Calculated properties

Within DFT-PBE, monoclinic Ge₂Hf₃SiN₈ (Pm, No. 6) (remark: doubtful: it includes the strain energy of another functional's geometry) is found to have an enthalpy of mixing ΔH_mix from the Pm end members GeSi₂N₄ and GeHf₂N₄ of 33.20 meV/atom.